## monoclinic Gd1 Mo2 O9 Sb1 in C2/c, neutral O vacancy
r2SCAN results
change in net magnetic moment per vacancy: 0.00 μ_B

## orthorhombic Bi2 K1 O6 Sr1 in Pmc2₁, neutral O vacancy
r2SCAN results
change in net magnetic moment per vacancy: 0.00 μ_B

## chalcopyrite copper gallium diselenide, neutral Se vacancy
r²SCAN+rVV10 results
change in net magnetic moment per vacancy: 0.00 μ_B

## triclinic B1 Li1 O24 Si11 in P1, neutral Li vacancy
r2SCAN results
change in net magnetic moment per vacancy: 0.00 μ_B

## ScAl(BO3)2 in R-3, neutral O vacancy
r2SCAN results
change in net magnetic moment per vacancy: 0.00 μ_B

## tetragonal PbVO₃, neutral O vacancy
r²SCAN+U results
change in net magnetic moment per vacancy: 2 μ_B

## hexagonal YGaO₃ in P6₃cm, neutral O vacancy
r2SCAN results
change in net magnetic moment per vacancy: 0.00 μ_B

## Ca2HgN2 in I4/mmm, neutral N vacancy
r²SCAN+rVV10 results
change in net magnetic moment per vacancy: 0.00 μ_B